Simulation summary

1. Al/Ta-codoped ZrO$_2$ in the antipolar Pbca phase, 6.25 cation% Al and 6.25 cation% Ta, clamped to the polar phase's (001) plane at -2% biaxial strain, in its own lowest orientation, one quasi-random Zr28Al2Ta2O64 cell: r²SCAN+rVV10 effective coordination number of Al 4.9, mean bond length of Al 1.931 Å, effective coordination number of Zr 6.7, mean bond length of Zr 2.147 Å, effective coordination number of Ta 6.6, mean bond length of Ta 2.046 Å